With r²SCAN, we obtain for SrZnOsO5 (#2) a net magnetic moment μ of 0.04 μB per atom.

With r2SCAN+rVV10, we obtain for Ba2FeSbS5 (#62) a net magnetic moment μ of 0.00 μB per atom.

With r²SCAN, we obtain for CrMo2S4 (C2/c) a net magnetic moment μ of 0.00 μB per atom.

Calculations on Ba2VO4 (#14) with r2SCAN+U yield a net magnetic moment μ of 0.14 μB per atom.

Calculations on Sr2Ag(PO4)2 (#12) with r²SCAN yield a net magnetic moment μ of 0.00 μB per atom.

Calculations on MgV4O10 (Amm2) with r2SCAN+U yield a net magnetic moment μ of 0.00 μB per atom.

Calculations on CuMgGeO4 (#74) with r²SCAN yield a net magnetic moment μ of 0.14 μB per atom.

Calculations on V2Te9 (C2/c) with r2SCAN+rVV10 yield a net magnetic moment μ of 0.00 μB per atom.